Computed values

oxidation of the Si-Si bond in the silicon cluster model Si(SiH₃)(OH)₂-SiH₃ by H₂SO₅ in aqueous solution, 3 further explicit waters, etchant at 1 mol/L, its parts already together, one-step oxidation
functional: ωB97M-V/SMD//B3LYP-D4
remark: this method missed its lab check
electronic energy of the reactant complex relative to the separated reactants: -41.9 kJ/mol
electronic energy of the transition state relative to the separated reactants (2 Si-O bonds form, Si-Si breaks, O-O breaks and H transfer): 67.8 kJ/mol
electronic energy of the product complex relative to the separated reactants: -604.8 kJ/mol

orthorhombic In₄Rh₂Hf₅ (Pbam), r2SCAN structure, axes c < a < b
functional: r²SCAN with spin–orbit coupling
mean Fermi velocity: 5.20 ×10⁵ m/s

low-density a-InGaZnO₄ (ρ = 5.24 g/cm³), O atom (bonded to 1 Ga and 2 Zn; 3.57 Å from the defect) at interstitial H (charge -1; as a hydroxyl; nearest metals Ga at 2.4 Å, Zn at 2.5 Å, Ga at 2.6 Å, Zn at 2.6 Å and Zn at 3.0 Å)
functional: LAK on r²SCAN geometries
remark: such values missed their lab check; a learned potential made the glass; metals trap two of the electrons, and in HSE06 such forms are almost never as stable as charge +1; includes a lasting rearrangement of the glass; the sign means little, as η is near 1
quadrupole coupling C_Q of ¹⁷O: 4.14 MHz

free-standing (011) slab of monoclinic (P21/c) ZrO₂ with 8 cation layers, with 1 H2O taken up on each face per 38 Å² cell
functional: r²SCAN+rVV10
remark: not checked against measurements; sensitive to the arrangement of H; the k-mesh can miss a band edge
ionisation energy (mean of both faces): 6.18 eV
electron affinity (mean of both faces): 1.90 eV
calculated band gap (counting any surface states): 4.3 eV